{"formula": "Sc6MgIr5", "sg": "Immm", "xc": "r2SCAN", "main component V_zz of the EFG tensor at Mg [×10²¹ V/m²]": -0.63, "EFG asymmetry parameter η at the Mg site": 0.40, "Mg quadrupolar coupling constant C_Q (absolute value) [MHz]": 3.04, "max. NQR freq. (Mg) [MHz]": 0.887}
{"formula": "Y4Se7", "sg": "P-42m", "xc": "r2SCAN", "main component V_zz of the EFG tensor at Y [×10²¹ V/m²]": 3.56, "EFG asymmetry parameter η at the Y site": 0.20}